r²SCAN+rVV10 run on Mn3TeO6 [R-3] finished: E_f = -1.79 eV per atom
SOGGA run on Al2Cu3PdZr2 [P3m1] finished: E_f = -0.48 eV per atom
r²SCAN run on BaBF5 [Pmn21] finished: E_f = -3.65 eV per atom
vdW-DF-C09 run on Nb2W2CN [P3m1] (remark: doubtful: it includes the strain energy of another functional's geometry) finished: E_f = -0.49 eV per atom
SevenNet-0 (machine-learned potential) run on PtNi2Ti [P4/mmm] finished: E_f = -0.59 eV per atom
HSE06 run on HfTaCr2C4 [P2/m] (remark: not the ground state) finished: E_f = -0.29 eV per atom
PBEsol+D3(BJ) run on InCu3O6 [Cmmm] (remark: doubtful: it includes the strain energy of another functional's geometry) finished: E_f = -0.70 eV per atom
LDA run on SrNi3B [Imma] (remark: doubtful: it includes the strain energy of another functional's geometry) finished: E_f = -0.24 eV per atom
GGA-PBEsol run on CaCo3SiGe3O12 [R-3] finished: E_f = -1.62 eV per atom
LDA run on ordered TaNiGe0.5Si0.5 [Pmc21] (remark: doubtful: it includes the strain energy of another functional's geometry) finished: E_f = -0.63 eV per atom
GGA-PBEsol run on CdSiP2 chalcopyrite finished: E_f = -0.21 eV per atom [experimental value: formation enthalpy -108.8 kJ/mol]
MACE-MPA-0 (machine-learned potential) run on ordered Hf0.5Zr0.5Zn6In [I4/mmm] finished: E_f = -0.06 eV per atom
GGA-PBEsol run on ZnSn2Pb3Te6 [C2/m] finished: E_f = -0.28 eV per atom
PET-OMat-S (machine-learned potential) run on Sn2Pb6Se6TeS [Imm2] finished: E_f = -0.50 eV per atom
vdW-DF-cx run on IrCaP [Pmc21] (remark: doubtful: it includes the strain energy of another functional's geometry) finished: E_f = -0.93 eV per atom
r²SCAN run on HfNa2Cs2S4 [C222] finished: E_f = -1.58 eV per atom
r²SCAN+rVV10 run on VHfS3Te [P3m1] finished: E_f = -1.33 eV per atom
r²SCAN run on Sn4AlAg3La2 [P-4m2] finished: E_f = -0.43 eV per atom
HSE06 run on CaBi2GeO6 [R3] (remark: doubtful: it includes the strain energy of another functional's geometry) finished: E_f = -1.70 eV per atom
PET-OMat-S (machine-learned potential) run on NbTaAuSb3 [I212121] finished: E_f = -0.09 eV per atom
r²SCAN run on Pd2SiGe2 [R3m] finished: E_f = 0.14 eV per atom
LDA run on ordered Ge0.75Sn0.25S0.75Te0.25 [Amm2] (remark: doubtful: it includes the strain energy of another functional's geometry) finished: E_f = -0.25 eV per atom
BEEF-vdW run on Sn5Pt2 [R-3m] (remark: doubtful: it includes the strain energy of another functional's geometry) finished: E_f = -0.27 eV per atom
rev-vdW-DF2 run on Ta2ZnBr6 [C2/m] finished: E_f = -0.88 eV per atom